Cu (Fm-3m), in biaxial tension in (111), equal strains in the plane, free along its normal | r2SCAN meta-GGA (remark: not checked against measurements; approximate; only a few wavevectors were tested) | critical true stress σc (elastic instability occurs first): 15.6 GPa | biaxial ε_eng at instability onset: 11.1 %